DFT results

Formula, Space group, Theory, E_f [eV per atom]
K₂NaH₂IO₆·4H₂O, P1̄, r2SCAN+rVV10, -1.2
KFe(CO)₃(CN)₃, R3̄, r2SCAN+rVV10, -0.4